Computed values

DFT-r2SCAN gives BaCuAl₆ [P4/mmm, no. 123] an absorption of a small sphere in water (400 to 700 nm) of 9.2 μm²/μm³ and an absorption of a small sphere in water (700 to 1350 nm) of 5.4 μm²/μm³.

DFT-r2SCAN predicts that BaRh₃ [R3̄m, no. 166] has an absorption of a small sphere in water (400 to 700 nm) of 16 μm²/μm³ and an absorption of a small sphere in water (700 to 1350 nm) of 4.0 μm²/μm³.

DFT-r2SCAN gives La₂Ni₄GeP₃ [P4mm, no. 99] an absorption of a small sphere in water (400 to 700 nm) of 19 μm²/μm³ and an absorption of a small sphere in water (700 to 1350 nm) of 6.4 μm²/μm³.

DFT-r2SCAN gives WAl₆ [Cmcm, no. 63] an absorption of a small sphere in water (400 to 700 nm) of 7.1 μm²/μm³ and an absorption of a small sphere in water (700 to 1350 nm) of 3.7 μm²/μm³.

DFT-r2SCAN gives Rh₃Pb₂Se₂ [R3̄m, no. 166] an absorption of a small sphere in water (400 to 700 nm) of 12 μm²/μm³ and an absorption of a small sphere in water (700 to 1350 nm) of 5.7 μm²/μm³.

DFT-r2SCAN gives ScNiPt₂ [I4/mmm, no. 139] an absorption of a small sphere in water (400 to 700 nm) of 12 μm²/μm³ and an absorption of a small sphere in water (700 to 1350 nm) of 4.5 μm²/μm³.

DFT-r2SCAN gives Li₄Pd₂TlGe [P4̄m2, no. 115] an absorption of a small sphere in water (400 to 700 nm) of 46 μm²/μm³ and an absorption of a small sphere in water (700 to 1350 nm) of 2.0 μm²/μm³.

r2SCAN+U gives BaScCr₂O₈ [P3̄m1, no. 164] an absorption of a small sphere in water (400 to 700 nm) of 2.1 μm²/μm³ and an absorption of a small sphere in water (700 to 1350 nm) of 0.20 μm²/μm³.

DFT-r2SCAN predicts that SrPt₂In [Pmma, no. 51] has an absorption of a small sphere in water (400 to 700 nm) of 23 μm²/μm³ and an absorption of a small sphere in water (700 to 1350 nm) of 5.6 μm²/μm³.

DFT-r2SCAN predicts that SrPtAs₂ [Cmcm, no. 63] has an absorption of a small sphere in water (400 to 700 nm) of 22 μm²/μm³ and an absorption of a small sphere in water (700 to 1350 nm) of 7.1 μm²/μm³.

DFT-r2SCAN gives CeCoSb₂ [P4/nmm, no. 129] an absorption of a small sphere in water (400 to 700 nm) of 18 μm²/μm³ and an absorption of a small sphere in water (700 to 1350 nm) of 5.4 μm²/μm³.

DFT-r2SCAN predicts that Mg₄Zn₅ [I4/mmm, no. 139] has an absorption of a small sphere in water (400 to 700 nm) of 5.6 μm²/μm³ and an absorption of a small sphere in water (700 to 1350 nm) of 1.4 μm²/μm³.

DFT-r2SCAN predicts that Pd₅GaSb [P4/mmm, no. 123] has an absorption of a small sphere in water (400 to 700 nm) of 16 μm²/μm³ and an absorption of a small sphere in water (700 to 1350 nm) of 2.7 μm²/μm³.

DFT-r2SCAN gives MgAgGa₂ [P4/mmm, no. 123] an absorption of a small sphere in water (400 to 700 nm) of 7.4 μm²/μm³ and an absorption of a small sphere in water (700 to 1350 nm) of 2.7 μm²/μm³.

r2SCAN+rVV10 gives Na₃Sr₂YbBi₃ [Amm2, no. 38] an absorption of a small sphere in water (400 to 700 nm) of 7.0 μm²/μm³ and an absorption of a small sphere in water (700 to 1350 nm) of 1.2 μm²/μm³.

DFT-r2SCAN predicts that Co2RhSi2 [P4/mbm] has an absorption of a small sphere in water (400 to 700 nm) of 16 μm²/μm³ and an absorption of a small sphere in water (700 to 1350 nm) of 8.0 μm²/μm³.